{"compound": "hexagonal close-packed Ti", "method": "r2SCAN", "ρλ perpendicular to the c-axis [10⁻¹⁶ Ω m²]": 12.93, "bulk resistivity × MFP, c direction [10⁻¹⁶ Ω m²]": 10.45}